DFT results

Calculations on Ag at the Pt position in tetragonal SnPtBaGe2 (#107) (substituted fraction x = 1/5) with MACE-MPA-0 (machine-learned potential) yield a substitution energy E_sub of 1.36 eV.
Calculations on Bi at the In position in cubic InPd3 (#221) (substituted fraction x = 1/8) with rev-vdW-DF2 (remark: doubtful: it includes the strain energy of another functional's geometry) yield a substitution energy E_sub of 1.06 eV.
Calculations on Ge at the Bi position in tetragonal BiCuAu5 (#123) (substituted fraction x = 1/4) with MS-PBEl (remark: doubtful: it includes the strain energy of another functional's geometry) yield a substitution energy E_sub of 0.49 eV.
With rev-vdW-DF2, we obtain for Ga substituting for Hf in HfSnSe4 (P-3m1) (1 in 4) (remark: doubtful) a substitution energy E_sub of 3.74 eV.
Calculations on Ir substituting for Ga in V2GaC (P63/mmc) (1 in 8) with MACE-MPA-0 (machine-learned potential) yield a substitution energy E_sub of 0.34 eV.
Calculations on Ag at the Ti position in orthorhombic BaTiO3 (BTO) (#38) (substituted fraction x = 1/8) with HSE06 (remark: doubtful: it includes the strain energy of another functional's geometry) yield a substitution energy E_sub of 12.63 eV.
Calculations on Bi at the Hg position in monoclinic HgCN2 (mercury(II) cyanamide) (#14) (substituted fraction x = 1/8) with r2SCAN+rVV10 yield a substitution energy E_sub of 0.11 eV.
With r2SCAN+D3(BJ), we obtain for I at the Te position (site 1 of 3) in monoclinic CdMg2Te3 (#9) (substituted fraction x = 1/18) (remark: doubtful: it includes the strain energy of another functional's geometry) a substitution energy E_sub of 1.27 eV.